Computed values

A sheet of Y2GeCl2 (space group P-3m1) (2 layers) was studied in r2SCAN+D3(BJ), where its valence band maximum below the vacuum level equals 4.41 eV.
Within DFT (r2SCAN), a (100) slab of TaZrN3 (space group Pnma, no. 62) (t_film = 5.7 Å) is found to have a valence band maximum below the vacuum level of 5.74 eV.
Within rSCAN, a two-dimensional (2D) nanosheet of SiSe2 (space group P-4m2, no. 115) (3L) is found to have a valence band maximum below the vacuum level of 5.11 eV.
Within HSE12, a (010) slab of AlScY2O6 (space group P21/c, no. 14) (t_film = 8.3 Å) is found to have a valence band maximum below the vacuum level of 7.30 eV.
The (001) surface of FeNb2O6 (space group C2/m) (11.9 Å film) was studied in DFT (r2SCAN), where its valence band maximum below the vacuum level equals 3.66 eV.
A (110) film of FrTlCl3 (about 8 Å thick) was studied in DFT (r2SCAN), where its valence band maximum below the vacuum level equals 6.75 eV.
A (110) slab of PdBaO3 (space group C2/m, no. 12) (t_film = 9.7 Å) was studied in r2SCAN+SOC, where its valence band maximum below the vacuum level equals 3.98 eV.
A (11-20) slab of ordered Mg0.4Cd0.6S0.8Te0.2 (space group R3m, no. 160) (t_film = 8.3 Å) was studied in DFT (r2SCAN), where its valence band maximum below the vacuum level equals 5.98 eV.
Within DFT (PBEsol), a (100) slab of Hg3STe2 (space group Imm2, no. 44) (t_film = 8.9 Å) is found to have a valence band maximum below the vacuum level of 5.10 eV.
A (100) slab of HfO2 (space group Pmn21, no. 31) (t_film = 6.8 Å) was studied in hybrid DFT (HSE06), where its valence band maximum below the vacuum level equals 6.72 eV.
Within HISS, a (110) slab of Al2NP (space group Pmc21, no. 26) (t_film = 6.0 Å) is found to have a valence band maximum below the vacuum level of 6.34 eV.
Within HSE03, the (11-20) surface of Mn2SnF6 (space group P-31m) (8.3 Å film) is found to have a valence band maximum below the vacuum level of 6.40 eV.